bond scission in adsorbed SiCl₃OC(CH₃)(CHC(CH₃)(O)) yielding the adsorbates SiCl₂OC(CH₃)(CHC(CH₃)(O)) and Cl on the Si-terminated (011) facet of IrSi (cell edges b < a < c) by harmonic transition-state theory on rev-vdW-DF2 (remark: this method missed its lab check on barriers) -> lg(k_rev/s⁻¹) at 300 °C, site-normalised, unit coverages -5.2, reactive sticking coefficient at 300 °C (log10) 0.0
second intermediate in the aqueous cleavage of the Si-O bond of Si(OSiH3)2F-OSiH3 (a cluster model of SiO2) by water (helped by NH3), 3 further explicit waters, etchant at 1 mol/L, associative path; at this point: adduct by B3LYP-D4/C-PCM -> Si-O bond distance (bond to the leaving group) 1.650 angstrom
NiSi(111) slab with Ni/Si termination and a CHC adsorbate layer, cell cross-section 1.16 nm^2 by r2SCAN+rVV10//rev-vdW-DF2 (remark: not checked against measurements; the surface itself rearranges; at best metastable in rev-vdW-DF2) -> E_f per adsorbate at 8.6 nm⁻² (average, referenced to CH₄(g) and H₂(g)) 3.77 eV
shorted capacitor of wurtzite Al0.67Sc0.33N (0001) on Ti-ended TiN(111) and under Ru(0001), 8 cation planes thick, ordered alloy with zigzag chains of the rarer cation, rock-salt TiN and hcp Ru strained to fit the film, abrupt single-domain model, at the bottom electrode by PBEsol on r2SCAN+rVV10 geometries (remark: the same calculation in r2SCAN+rVV10 missed its lab check; the bottom electrode is strained by up to 5.6%; includes any change in the interface's bonding) -> electron barrier change ΔΦ_n upon polarization switching (away from the electrode minus toward it) -0.91 eV
free-standing (101) slab of tetragonal (P42/nmc) ZrO₂ with 5 cation layers, 3.6 × 3.6 × 5.2 Å cell setting, surface peroxide formed by adding 4 O per face per 45 Å² cell by r2SCAN+rVV10 (remark: not checked against measurements) -> average nearest-neighbour bond length in cation plane 1 starting from the higher-vacuum-level face 2.156 angstrom, average nearest-neighbour bond length in cation plane 2 starting from the higher-vacuum-level face 2.134 angstrom, average nearest-neighbour bond length in cation plane 3 starting from the higher-vacuum-level face 2.151 angstrom, average nearest-neighbour bond length in cation plane 4 starting from the higher-vacuum-level face 2.133 angstrom, average nearest-neighbour bond length in cation plane 5 starting from the higher-vacuum-level face 2.158 angstrom
Zr₃Al₃C₅ in P6₃/mmc, DFT-r2SCAN optimised crystal structure by r2SCAN + spin-orbit coupling + Boltzmann transport with a constant mean free path (remark: the same calculation in r2SCAN missed its lab check; so anisotropic that a polycrystal's value can lie far from the mean; numerically unsure, as it hardly conducts in one direction) -> Hall carrier density at 295 K from the absolute value of the average Hall coefficient 1.18 ×10²² cm⁻³
Hf(C₆H₄O₂)(OH)₄²⁻ ion in water solution, octahedral, singlet, ligand bound by 2 phenolic O; ligand, in any protonation state: catecholate by B3LYP-D4/C-PCM with 12 explicit outer waters -> mean bond length from Hf to the ligand's phenolic O 2.168 Å, mean Hf–OH bond distance 2.098 angstrom, no. of H-bonds donated to outer H₂O 3, number of H-bonds accepted from outer-shell waters 12
amorphous In-Ga-Zn-O (In:Ga:Zn = 2:1:1), Ga atom (bonded to 5 O; 2.42 Å from the defect) at an O vacancy (charge +2; the missing O was bonded to 2 In, 1 Ga and 1 Zn; nearest metals In at 2.1 Å, Zn at 2.4 Å, Ga at 2.4 Å, In at 2.7 Å and In at 3.5 Å) by r²SCAN (remark: such values missed their lab check; a learned potential made the glass; the structure isn't a minimum in HSE06) -> ⁷¹Ga NMR quadrupolar coupling parameter C_Q -19.9 MHz, electric field gradient asymmetry parameter 0.80
silicon (space group Fd-3m) substitutionally doped with gallium to 2.3×10²⁰ atoms/cm³ (0.463 atomic percent), non-SOC calculation, ordered array of neutral impurities, host at its undoped r2SCAN lattice constants by r²SCAN (remark: the same calculation in HSE06 missed its lab check) -> theoretical change in E_g with doping (host-like valence edge to host-like conduction edge) -0.035 eV
an O vacancy near the interface of HfO2/SiO2 on Si(001), 2.6 Å into the amorphous SiO2 from interface 4, the lower (001) face of Si against SiO2, at a site bonded to 2 Si by TASK (remark: one site in one model; shallow levels aren't counted; includes a wider rearrangement of the stack) -> defect charge stable across the Si bandgap 0.00 e
H interstitial in amorphous In-Zn-O (In:Zn = 1:5), 150-atom supercell, sample 1 by HSE06 (relaxed in HSE06) + transition-state theory with r2SCAN prefactors (remark: a learned potential made the glass; the activation energy is too high, to judge by measurements) -> log10(D [cm²/s]) (q = +1, T = 100 °C) -17.9, log10(D [cm²/s]) (q = +1, T = 200 °C) -14.3, log10(D [cm²/s]) (q = +1, T = 300 °C) -11.9, log10(D [cm²/s]) (q = +1, T = 400 °C) -10.3
monoclinic HfO₂(001) film on an amorphous SiO₂ substrate, interstitial H (charge -1; 1.3 Å into the amorphous SiO2 from the interface; nearest its centre are H at 0.0 Å, Si at 1.4 Å and O at 2.2 Å) in a stack by PBEsol on HSE06 geometries (remark: atoms' shifts narrowly missed their lab check; one small model of the interface) -> defect-induced initial-state O 1s CLS of a single atom at 3.3 Å from the centre of the defect -0.28 eV, defect-induced O 1s core-level binding energy shift (initial-state approximation, single atom at 3.4 Å from the defect centre, lower-valued of 2 groups there) -0.35 eV, defect-induced O 1s XPS binding energy shift in the initial-state approximation for the one atom of the higher-valued of 2 types located 3.4 Å from the center of the defect -0.10 eV, defect-induced initial-state O 1s CLS of a single atom at 3.5 Å from the centre of the defect -0.81 eV
amorphous SiO₂ with a surface OH concentration of 4.1 × 10¹⁴ cm⁻², etch step (*O)Si(OH)3 + H3PO4(g) → *OH + Si(OH)3(OPO(OH)2)(g) (H3PO4 breaking the last Si-O back bond; once the site has reacted with 2 H2O), initial d(Si-O) = 1.61, 1.61, 1.63, 1.65 Å at the reacting Si, 1.63 Å bond broken, cell area 1.45 nm² by HSE06-D3(BJ)//r2SCAN+rVV10 with a CCSD(T) cluster correction (remark: not checked against measurements; one patch of a glass that a learned potential made; one site of one small amorphous model; the surface is metastable, as it has a lower form) -> E_ads of the reactant (negative if bound) -1.55 eV, relative energy of the separated products (separated reactants = 0) 0.47 eV, energy of reaction from infinitely separated reactants to surface-bound products prior to desorption -0.75 eV, E_des of the gaseous product 1.22 eV
one Mo atom on free-standing graphene with a single C vacancy, at 2% biaxial tension by HSE06+rVV10 on r2SCAN+rVV10 geometries (remark: the same calculation in r2SCAN+rVV10 missed its lab check) -> binding strength at the deepest site, measured from the isolated atom (positive if bound) 7.81 eV, ΔE_TS for atom permeation, referenced to the gas-phase atom -4.11 eV, energy at the most stable site relative to an adatom on the pristine sheet -7.48 eV, E_TS for penetration vs. adatom on the pristine sheet -3.78 eV
AlN in P63mc, I2 stacking fault on (0001), in a short supercell by HSE06 on r2SCAN geometries (remark: the same calculation in r2SCAN missed its lab check on alloys) -> planar fault energy 226 mJ/m²
amorphous HfO2 with 6.7 OH per nm², recoil ejection of OH from the surface, OH recoiling as a unit along the outward normal, bound to the surface by 1 O–Hf bond, its O initially 0.54 Å below the uppermost atom, 1.19 nm² supercell at 0 K by r2SCAN molecular dynamics (remark: not checked against measurements; the fragment may still share charge with the slab where its flight was stopped; a learned potential made the glass; the threshold for a recoil of one of its atoms alone could be quite different) -> threshold recoil energy 6.56 eV, ratio of threshold recoil energy to frozen-atom removal energy 1.11